First-principles data

| Formula | System | Functional | Remark | Defect relaxation volume [Å3] | Rate of change of formation energy with (001) in-plane biaxial tensile strain [meV/%] | dE_f/dε (uniaxial stress ∥ [100], tensile ε > 0) [meV/%] |
|---|---|---|---|---|---|---|
| CsCl-type NiAl | Mo_Ni | DFT (PBEsol) | not checked against measurements | 7.8 | -59 | -18 |